DFT results

| Crystal | Space group | Theory | Density of states within about 0.4 eV of the Fermi level [states/eV per atom] |
|---|---|---|---|
| cubic FeAl2 | Fd-3m | SCAN+rVV10 | 0.589 |